Calculated properties

Formula  System  Functional  Remark  Result
gaseous MoF4(OH)  name: tetrafluoro(hydroxo)molybdenum  G0W0@ωB97X-D3(BJ)//ωB97X-D3(BJ)  not checked against measurements  binding energy of occupied level 7 (counted from the highest, with levels of like energy grouped) 14.9 eV; binding energy of occupied level 8 (counted from the highest, with levels of like energy grouped) 15.4 eV; binding energy of occupied level 9 (counted from the highest, with levels of like energy grouped) 15.8 eV; binding energy of occupied level 10 (counted from the highest, with levels of like energy grouped) 16.3 eV; binding energy of occupied level 11 (counted from the highest, with levels of like energy grouped) 16.8 eV; binding energy of occupied level 12 (counted from the highest, with levels of like energy grouped) 17.2 eV
gaseous C6F6  name: hexafluorobenzene  G0W0@ωB97X-D3(BJ)//ωB97X-D3(BJ)  -  binding energy of occupied level 7 (counted from the highest, with levels of like energy grouped) 17.8 eV; binding energy of occupied level 8 (counted from the highest, with levels of like energy grouped) 18.4 eV; binding energy of occupied level 9 (counted from the highest, with levels of like energy grouped) 18.9 eV
gaseous IrMeCl  name: chloro(methyl)iridium  G0W0@ωB97X-D3(BJ)//ωB97X-D3(BJ)  not checked against measurements; a ground state's spin is unsure  binding energy of occupied level 7 (counted from the highest, with levels of like energy grouped) 10.3 eV; binding energy of occupied level 8 (counted from the highest, with levels of like energy grouped) 11.5 eV; binding energy of occupied level 9 (counted from the highest, with levels of like energy grouped) 11.6 eV; binding energy of occupied level 10 (counted from the highest, with levels of like energy grouped) 12.1 eV; binding energy of occupied level 11 (counted from the highest, with levels of like energy grouped) 12.6 eV; binding energy of occupied level 12 (counted from the highest, with levels of like energy grouped) 13.1 eV
gaseous InCl(NH2)  name: amidochloroindium  G0W0@ωB97X-D3(BJ)//ωB97X-D3(BJ)  not checked against measurements  binding energy of occupied level 7 (counted from the highest, with levels of like energy grouped) 14.0 eV; binding energy of occupied level 8 (counted from the highest, with levels of like energy grouped) 14.6 eV; binding energy of occupied level 9 (counted from the highest, with levels of like energy grouped) 16.3 eV; binding energy of occupied level 10 (counted from the highest, with levels of like energy grouped) 23.7 eV; binding energy of occupied level 11 (counted from the highest, with levels of like energy grouped) 24.6 eV; binding energy of occupied level 12 (counted from the highest, with levels of like energy grouped) 25.1 eV
gaseous CoCp2  name: bis(cyclopentadienyl)cobalt  G0W0@ωB97X-D3(BJ)//ωB97X-D3(BJ)  not checked against measurements; a ground state's spin is unsure  binding energy of occupied level 7 (counted from the highest, with levels of like energy grouped) 8.9 eV; binding energy of occupied level 8 (counted from the highest, with levels of like energy grouped) 9.2 eV; binding energy of occupied level 9 (counted from the highest, with levels of like energy grouped) 9.3 eV; binding energy of occupied level 10 (counted from the highest, with levels of like energy grouped) 9.5 eV; binding energy of occupied level 11 (counted from the highest, with levels of like energy grouped) 10.3 eV; binding energy of occupied level 12 (counted from the highest, with levels of like energy grouped) 12.5 eV
gaseous FeI2(CO)  name: carbonyldiiodoiron  G0W0@ωB97X-D3(BJ)//ωB97X-D3(BJ)  not checked against measurements  binding energy of occupied level 7 (counted from the highest, with levels of like energy grouped) 10.5 eV; binding energy of occupied level 8 (counted from the highest, with levels of like energy grouped) 10.6 eV; binding energy of occupied level 9 (counted from the highest, with levels of like energy grouped) 10.9 eV; binding energy of occupied level 10 (counted from the highest, with levels of like energy grouped) 11.5 eV; binding energy of occupied level 11 (counted from the highest, with levels of like energy grouped) 12.4 eV; binding energy of occupied level 12 (counted from the highest, with levels of like energy grouped) 13.1 eV
gaseous AsCl2(NHMe)  name: dichloro(methylamino)arsine  G0W0@ωB97X-D3(BJ)//ωB97X-D3(BJ)  -  binding energy of occupied level 7 (counted from the highest, with levels of like energy grouped) 13.7 eV; binding energy of occupied level 8 (counted from the highest, with levels of like energy grouped) 13.9 eV; binding energy of occupied level 9 (counted from the highest, with levels of like energy grouped) 15.2 eV; binding energy of occupied level 10 (counted from the highest, with levels of like energy grouped) 15.6 eV; binding energy of occupied level 11 (counted from the highest, with levels of like energy grouped) 16.7 eV; binding energy of occupied level 12 (counted from the highest, with levels of like energy grouped) 19.5 eV
gaseous Ge(dmamp)2  name: bis(1-dimethylamino-2-methyl-2-propoxo)germanium  G0W0@ωB97X-D3(BJ)//ωB97X-D3(BJ)  -  binding energy of occupied level 7 (counted from the highest, with levels of like energy grouped) 10.9 eV; binding energy of occupied level 8 (counted from the highest, with levels of like energy grouped) 12.0 eV; binding energy of occupied level 9 (counted from the highest, with levels of like energy grouped) 12.0 eV; binding energy of occupied level 10 (counted from the highest, with levels of like energy grouped) 12.6 eV; binding energy of occupied level 11 (counted from the highest, with levels of like energy grouped) 12.6 eV; binding energy of occupied level 12 (counted from the highest, with levels of like energy grouped) 13.1 eV
gaseous PtF6  name: platinum hexafluoride  G0W0@ωB97X-D3(BJ)//ωB97X-D3(BJ)  not checked against measurements  binding energy of occupied level 7 (counted from the highest, with levels of like energy grouped) 16.0 eV; binding energy of occupied level 8 (counted from the highest, with levels of like energy grouped) 16.4 eV; binding energy of occupied level 9 (counted from the highest, with levels of like energy grouped) 17.1 eV; binding energy of occupied level 10 (counted from the highest, with levels of like energy grouped) 17.4 eV; binding energy of occupied level 11 (counted from the highest, with levels of like energy grouped) 18.9 eV; binding energy of occupied level 12 (counted from the highest, with levels of like energy grouped) 19.2 eV
gaseous SiH2(iBu)  name: dihydrido(isobutyl)silicon  G0W0@ωB97X-D3(BJ)//ωB97X-D3(BJ)  not checked against measurements  binding energy of occupied level 7 (counted from the highest, with levels of like energy grouped) 12.8 eV; binding energy of occupied level 8 (counted from the highest, with levels of like energy grouped) 13.8 eV; binding energy of occupied level 9 (counted from the highest, with levels of like energy grouped) 14.6 eV; binding energy of occupied level 10 (counted from the highest, with levels of like energy grouped) 15.2 eV; binding energy of occupied level 11 (counted from the highest, with levels of like energy grouped) 15.8 eV; binding energy of occupied level 12 (counted from the highest, with levels of like energy grouped) 16.8 eV